Simulation summary

At the r2SCAN+rVV10 level, Sn$_{17}$CoSe$_{35}$F (Cm) shows an E$_{form}$ of -0.48 eV/atom.

At the r2SCAN meta-GGA level, Sn$_2$Zr$_2$C (R$\bar{3}$m) shows an E$_{form}$ of -0.64 eV/atom.